DFT results

compound & system & theory & remark & result \\
\hline
pristine (111) facet of Al & ordered monolayer of C6H6O (R-OH → RO* + ½ H2, R = phenyl) & BEEF-vdW on rev-vdW-DF2 geometries & not checked against measurements; a thicker slab binds a little more weakly; a small difference, which magnifies errors & ΔE per added molecule (3.63 → 4.15 molecules/nm², ΔE < 0 favorable) -1.4 eV; ΔE per added molecule (4.15 → 4.84 molecules/nm², ΔE < 0 favorable) -1.1 eV \\
clean rutile SnO2(110) & ordered monolayer of the carboxylic acid C13H10O2 (R-COOH → RCOO* + H*, R = biphenyl-4-yl, H* on a surface anion) & r²SCAN+rVV10 on rev-vdW-DF2 geometries & not checked against measurements; sensitive to the slab's thickness; a small difference, which magnifies errors; at one density or more, not every molecule is bonded to the surface; at one density or more, protons moved, so the layer isn't quite the equation's product & ΔE per added molecule (3.11 → 4.66 molecules/nm², ΔE < 0 favorable) -2.0 eV \\
bare (001) surface of the monoclinic polymorph of HfO2 & ordered monolayer of the carboxylic acid C12H24O3 (R-COOH → RCOO* + H*, R = 11-hydroxyundecyl, H* on a surface anion) & r²SCAN+rVV10 on rev-vdW-DF2 geometries & not checked against measurements; the surface may rebuild to a lower form; a small difference, which magnifies errors; at one density or more, includes a rearrangement of the surface & ΔE per added molecule (2.53 → 3.79 molecules/nm², ΔE < 0 favorable) -3.4 eV \\
clean rutile TiO2(110) & ordered monolayer of the thiol C2H6S (R-SH → RS* + H*, R = ethyl, H* on a surface anion) & r²SCAN+rVV10 on rev-vdW-DF2 geometries & not checked against measurements; sensitive to the slab's thickness; a small difference, which magnifies errors; at one density or more, not every molecule is bonded to the surface; at one density or more, protons moved, so the layer isn't quite the equation's product & ΔE per added molecule (3.49 → 5.23 molecules/nm², ΔE < 0 favorable) -0.2 eV \\
bare tetragonal SrTiO3(001), SrO-ended & ordered monolayer of the amine C18H39N (R-NH2 → RNH2*, R = octadecyl) & rev-vdW-DF2 & not checked against measurements; a small difference, which magnifies errors & ΔE per added molecule (3.30 → 4.95 molecules/nm², ΔE < 0 favorable) -2.2 eV \\
bare (001) surface of the monoclinic polymorph of ZrO2 & ordered monolayer of the alcohol C12H26O (R-OH → RO* + H*, R = dodecyl, H* on a surface anion) & rev-vdW-DF2 & not checked against measurements; the surface may rebuild to a lower form; a small difference, which magnifies errors; at one density or more, includes a rearrangement of the surface & ΔE per added molecule (2.48 → 3.73 molecules/nm², ΔE < 0 favorable) -2.9 eV \\
adsorbate-free ZrN(100) & ordered monolayer of the phosphonic acid C8H19O3P (R-PO(OH)2 → RPO3H* + ½ H2, R = octyl) & rev-vdW-DF2 & not checked against measurements; a small difference, which magnifies errors & ΔE per added molecule (3.18 → 3.82 molecules/nm², ΔE < 0 favorable) -4.3 eV; ΔE per added molecule (3.82 → 4.77 molecules/nm², ΔE < 0 favorable) -4.5 eV \\
4H-SiC(0001), with one OH on each top Si atom & ordered monolayer of the aminosilane C8H21NSi (O-H* + R-SiMe2(NMe2) → O-SiMe2R* + HNMe2, R = butyl) & BEEF-vdW on rev-vdW-DF2 geometries & not checked against measurements; on the hexagonally stacked one of this polytype's two terraces; a small difference, which magnifies errors; at one density or more, the reference surface relaxed to a lower form & ΔE per added molecule (2.44 → 3.05 molecules/nm², ΔE < 0 favorable) -0.1 eV \\
pristine α-Al2O3(1-102) & ordered monolayer of the alcohol C12H26O (R-OH → RO* + H*, R = dodecyl, H* on a surface anion) & optB88-vdW on rev-vdW-DF2 geometries & not checked against measurements; a small difference, which magnifies errors & ΔE per added molecule (2.74 → 4.11 molecules/nm², ΔE < 0 favorable) -3.6 eV \\
adsorbate-free GaN(10-10) & ordered monolayer of the carboxylic acid C13H10O2 (R-COOH → RCOO* + H*, R = biphenyl-4-yl, H* on a surface anion) & r²SCAN+rVV10 on rev-vdW-DF2 geometries & not checked against measurements; a small difference, which magnifies errors & ΔE per added molecule (2.43 → 3.04 molecules/nm², ΔE < 0 favorable) -4.9 eV; ΔE per added molecule (3.04 → 4.06 molecules/nm², ΔE < 0 favorable) -3.0 eV \\
Si(111) surface whose outermost atoms are each bonded to one terminal H & ordered monolayer of the alkene C8H7F9 (Si-H* + R-CH=CH2 → Si-CH2CH2R*, R = 1H,1H,2H,2H-perfluorohexyl) & rev-vdW-DF2 & not checked against measurements; a small difference, which magnifies errors & ΔE per added molecule (2.23 → 2.61 molecules/nm², ΔE < 0 favorable) -1.7 eV; ΔE per added molecule (2.61 → 3.13 molecules/nm², ΔE < 0 favorable) -1.8 eV \\
bare Cu(110) & ordered monolayer of the carboxylic acid C9H18O2 (R-COOH → RCOO* + ½ H2, R = octyl) & BEEF-vdW on rev-vdW-DF2 geometries & not checked against measurements; a thicker slab binds a little more weakly; a small difference, which magnifies errors & ΔE per added molecule (3.72 → 4.46 molecules/nm², ΔE < 0 favorable) -1.6 eV; ΔE per added molecule (4.46 → 5.58 molecules/nm², ΔE < 0 favorable) 0.0 eV \\
adsorbate-free AlN(10-10) & ordered monolayer of the amine C4H11N (R-NH2 → RNH2*, R = butyl) & optB88-vdW on rev-vdW-DF2 geometries & not checked against measurements; a small difference, which magnifies errors; at one density or more, protons moved, so the layer isn't quite the equation's product & ΔE per added molecule (2.59 → 3.24 molecules/nm², ΔE < 0 favorable) -2.5 eV; ΔE per added molecule (3.24 → 4.32 molecules/nm², ΔE < 0 favorable) -2.7 eV \\
pristine (0001) facet of Ru & ordered monolayer of C6H6O (R-OH → RO* + ½ H2, R = phenyl) & BEEF-vdW on rev-vdW-DF2 geometries & not checked against measurements; a small difference, which magnifies errors; at one density or more, a ring has leant over, and binds through its carbons & ΔE per added molecule (3.17 → 3.97 molecules/nm², ΔE < 0 favorable) -2.5 eV; ΔE per added molecule (3.97 → 4.54 molecules/nm², ΔE < 0 favorable) 2.7 eV \\
bare β-Ga2O3(010) & ordered monolayer of the phosphonic acid C8H19O3P (R-PO(OH)2 → RPO3H* + H*, R = octyl, H* on a surface anion) & optB88-vdW on rev-vdW-DF2 geometries & not checked against measurements; the uncoated surface has a lower, rebuilt form; a small difference, which magnifies errors; at one density or more, protons moved, so the layer isn't quite the equation's product; at one density or more, includes a rearrangement of the surface & ΔE per added molecule (1.46 → 2.91 molecules/nm², ΔE < 0 favorable) -4.0 eV; ΔE per added molecule (2.91 → 4.37 molecules/nm², ΔE < 0 favorable) -3.2 eV \\
pristine (110) facet of Nb & ordered monolayer of the thiol C8H18S (R-SH → RS* + ½ H2, R = octyl) & optB88-vdW on rev-vdW-DF2 geometries & not checked against measurements; a small difference, which magnifies errors & ΔE per added molecule (3.72 → 4.34 molecules/nm², ΔE < 0 favorable) -3.7 eV; ΔE per added molecule (4.34 → 5.21 molecules/nm², ΔE < 0 favorable) -2.4 eV \\